First-principles data

Crystal; Symmetry; Theory; Inverse range of the screening [Å⁻¹]
La2Zr2O5Se2; I4/mmm, no. 139; a fit to the RPA's screening (on r²SCAN's bands); 1.31
ordered MgGeAs1.5P0.5; C2, no. 5; a fit to the RPA's screening (on r²SCAN's bands); 1.16
Ag2ZnSiTeSe3; Cm, no. 8; a fit to the RPA's screening (on r²SCAN's bands); 1.21
YAG (Y3Al5O12); -; a fit to the RPA's screening (on r²SCAN's bands); 1.43
ordered Mg0.4Zn0.6Se0.2S0.8; I-4m2, no. 119; a fit to the RPA's screening (on r²SCAN's bands); 1.23
ilmenite-type ZnGeO3; R-3; a fit to the RPA's screening (on r²SCAN's bands); 1.50
ZnIn2SnP4; I-42m, no. 121; a fit to the RPA's screening (on r²SCAN's bands); 1.20
Na3MoN3; Cc, no. 9; a fit to the RPA's screening (on r²SCAN's bands); 1.20